Calculated properties

Q: What does r2SCAN on r2SCAN+rVV10 geometries give for a surface Mo atom (bonded to 2 O and 10 Mo, and to Cl of the adsorbate; 1.1 Å below the adsorbate-free surface's top heavy atom) beside reacted SiH2Cl2 (split into ClH2Si (on O) and Cl (on Mo)) on Mo(110)-(2×1) with 0.5 ML of O in threefold hollow sites (surface coverage 0.89 nm⁻²) (remark: other products may be lower)?
A: The Bader charge of Mo (ground state) is 0.61 e and the Bader charge of Mo (with the core hole, counting its charge) is 0.18 e.